Computed values

According to PBE0-D3(BJ), gaseous AlCl2(OH) has a d(Al-Cl), centre to ligand of 2.069 angstrom, a d(Al-O), centre to ligand of 1.676 angstrom, an intrinsic atomic orbital charge on the central Al of 1.22 e and an atoms-in-molecules (AIM) charge of the central Al atom of 2.45 e.
At the ωB97X-D3(BJ) level, the product complex of the gas-phase ligand exchange RhCl(CO)2 + Al(N(CH3)2)3 → Rh(N(CH3)2)(CO)2 + Al(N(CH3)2)2Cl (total electron spin 0) shows a d(Al–Cl) for the bond formed by the reaction of 2.15 angstrom and an Al-Cl Mayer bond order (bond formed by the reaction) of 1.12.